First-principles data

Formula  Symmetry  Functional  Result
CaSi2H4I2  #42  r2SCAN  holes' distance to the next band at their edge 0.50 eV; electrons' least distance to the next band, among the states near their edge 0.17 eV; holes' least distance to the next band, among the states near their edge 0.40 eV; mean hole mass within the layers in r2SCAN 0.36 mₑ
Nb2V3Ga  #8  r2SCAN  density 7.46 g/cm³; energy above competing phases 21 meV/atom; cohesive energy 5.14 eV/atom; states at Fermi level 0.86 per eV per atom
AlGeTe3  C2/m  r2SCAN+D4  volume 30 Å³/atom
GeNb3Te3  P63/m  r2SCAN+rVV10  volume 24 Å³/atom
NaLaW2O6  #225  r2SCAN  root-mean-square Fermi velocity 5.99 10⁵ m/s
Li2RhH3  #71  anisotropic Eliashberg theory in r2SCAN  superconducting temperature by anisotropic Eliashberg theory in r2SCAN 1.0 K
Hg2ZnBr6  #21  r2SCAN+rVV10  density 5.53 g/cm³; cohesive energy 2.00 eV/atom
ZrTiSe4  P2/c  r2SCAN+rVV10  formation energy -1.4 eV/atom